DFT-r2SCAN predicts that cubic magnesium methanide (Mg₂C) in No. 225 has a heat of formation of 0.16 eV atom⁻¹. DFT-r2SCAN gives monoclinic NaYI₄ in No. 10 a heat of formation of -1.58 eV atom⁻¹. DFT (LDA) predicts that Zr2AlC MAX phase in P63/mmc has a heat of formation of -0.70 eV atom⁻¹. DFT-r2SCAN predicts that Ti2Al3 in P4/m has a heat of formation of -0.46 eV atom⁻¹. DFT-HSE06 gives orthorhombic CuGeON in No. 26 a heat of formation of -0.60 eV atom⁻¹. revTPSS predicts that fcc Ca in Fm-3m has a heat of formation of 0.00 eV atom⁻¹. DFT-r2SCAN gives triclinic Pb₄TiO₁₀ in No. 2 a heat of formation of -1.40 eV atom⁻¹. DFT-PBEsol gives monoclinic Mg₃₂Rh₃₁PbSi₃₂ in No. 8 a heat of formation of -0.70 eV atom⁻¹. DFT-r2SCAN predicts that triclinic Cu₁₆MnGa₁₅Se₂₄S₈ in No. 1 has a heat of formation of -0.60 eV atom⁻¹. DFT-r2SCAN predicts that La2Bi2Ti3O12 in Pc has a heat of formation of -3.00 eV atom⁻¹. DFT-r2SCAN predicts that orthorhombic Ti₁₀Ga₃Sb₃ in No. 42 has a heat of formation of -0.59 eV atom⁻¹. DFT-r2SCAN predicts that rhombohedral Li₂₄AuNb₇O₃₂ in No. 160 has a heat of formation of -2.45 eV atom⁻¹.